First-principles data

With rev-vdW-DF2, we obtain for the band of the O-H stretch of hydrogen-bonded OH bonded to Si (one mode per cell) at the reacting site after the step O-MoOCl3* + H2O → O-MoOCl2(OH)* + HCl (earlier: MoOCl4 binds at O-H and loses Cl as HCl) on α-cristobalite SiO2(101) surface with 4.9 single silanol groups per nm² (cell covering 1.6 square nanometres) (remark: not checked against measurements; the product may have lower forms) an IR intensity per cell from the dynamic dipole normal to the surface of 270 km/mol.